First-principles data

GGA-PBEsol run on NbSSe, bismuth atom occupying a niobium lattice site in a sheet, dopant: Bi, 25% finished: separation of the outermost nuclei along the surface normal = 3.331 angstrom, average distance from the impurity site to the 6 nearest atoms = 2.777 angstrom, areal strain based on area per atom = 8.981 %
GGA-PBE run on bismuth selenide, chlorine atom occupying a selenium lattice site (6-fold site) in a sheet, in-plane strain εxx = εyy = +1%, 16.7% Cl finished: separation of the outermost nuclei along the surface normal = 6.951 angstrom, average distance from the impurity site to the 6 nearest atoms = 3.163 angstrom, areal strain based on area per atom = 0.000 %